DFT results

Calculations on W3MoCr4 (space group P4/mmm) with r²SCAN yield an average Bader charge of W of -0.26 e, an average Bader charge of Mo of -0.13 e and an average Bader charge of Cr of 0.23 e.
Calculations on MnIn₄SnS₈ (space group R3m, No. 160) with r²SCAN yield an average Bader charge of Mn of 1.29 e, an average Bader charge of In of 1.41 e, an average Bader charge of Sn of 1.05 e and an average Bader charge of S of -1.00 e.
Calculations on Ba2CuAl7 (space group P-4m2) with r²SCAN yield an average Bader charge of Ba of 1.14 e, an average Bader charge of Cu of -0.86 e and an average Bader charge of Al of -0.20 e.
Calculations on IrZn₆ (space group Cmmm, No. 65) with r²SCAN yield an average Bader charge of Ir of -1.20 e and an average Bader charge of Zn of 0.20 e.
With r²SCAN+U, we obtain for Ti₃V₅O₁₆ (space group Cm, No. 8) an average Bader charge of Ti of 2.36 e, an average Bader charge of V of 2.22 e and an average Bader charge of O of -1.14 e.
Calculations on BaMg₄Ag₄ (space group I4/m, No. 87) with r²SCAN yield an average Bader charge of Ba of 1.36 e, an average Bader charge of Mg of 1.41 e and an average Bader charge of Ag of -1.75 e.
With r²SCAN+rVV10, we obtain for HgGeI4 (space group C2/m) an average Bader charge of Hg of 0.52 e, an average Bader charge of Ge of 0.75 e and an average Bader charge of I of -0.32 e.
With r²SCAN+rVV10, we obtain for Nb₂PdS₆ (space group C2/m, No. 12) an average Bader charge of Pd of 0.30 e, an average Bader charge of Nb of 1.94 e and an average Bader charge of S of -0.70 e.
Calculations on Ba4TeS3 (space group Cmmm) with r²SCAN+rVV10 yield an average Bader charge of Ba of 1.45 e, an average Bader charge of Te of -1.37 e and an average Bader charge of S of -1.47 e.
With r²SCAN, we obtain for La₂Ti₂O₇ (space group C2/m, No. 12) an average Bader charge of La of 2.22 e, an average Bader charge of Ti of 2.25 e and an average Bader charge of O of -1.28 e.
Calculations on Pu2NCl3 (space group Iba2) with r²SCAN+U yield an average Bader charge of Pu of 1.96 e, an average Bader charge of N of -1.65 e and an average Bader charge of Cl of -0.76 e.
With r²SCAN, we obtain for Zr3Fe3CuGe2 (space group P-62m) an average Bader charge of Zr of 1.49 e, an average Bader charge of Fe of -0.13 e, an average Bader charge of Cu of -0.94 e and an average Bader charge of Ge of -1.57 e.
Calculations on Y2Se2S (space group Immm) with r²SCAN+rVV10 yield an average Bader charge of Y of 1.99 e, an average Bader charge of Se of -1.29 e and an average Bader charge of S of -1.38 e.
With r²SCAN, we obtain for Ca2Rh2Sb (space group C2/c) an average Bader charge of Ca of 1.36 e, an average Bader charge of Rh of -1.17 e and an average Bader charge of Sb of -0.38 e.
Calculations on Sc2Pt2Ga3Sn (space group Cm) with r²SCAN yield an average Bader charge of Sc of 1.59 e, an average Bader charge of Pt of -1.72 e, an average Bader charge of Ga of 0.09 e and an average Bader charge of Sn of 0.00 e.
Calculations on Nb₅B₂S₂ (space group Cmce, No. 64) with r²SCAN yield an average Bader charge of Nb of 1.07 e, an average Bader charge of B of -1.31 e and an average Bader charge of S of -1.37 e.